According to PBEsol ΔSCF on r2SCAN+rVV10 geometries, a C atom (in a molecule with no bond to the surface; bonded to N and 2 C; C-N 1.37 Å, C-C 1.40 to 1.41 Å) of intact adsorbed benzotriazole on amorphous SiO2 with 4.1 OH per nm² (coverage 0.69 per nm²) (remark: not checked against measurements; one small patch, and a learned potential made the glass; the surface is metastable, as it has a lower form) has a core-level C 1s binding-energy shift (relative to C bonded to N and 2 C in gaseous benzotriazole, 1.38, 1.40 and 1.41 Å from its heavy neighbours) of -0.09 eV.